{"compound": "RbSi3As3", "space_group": "No. 55", "method": "r²SCAN+rVV10", "dNN(Si–As) [Å]": 2.33, "nearest-neighbour Si–Si distance [Å]": 2.33, "dNN(Rb–As) [Å]": 3.53}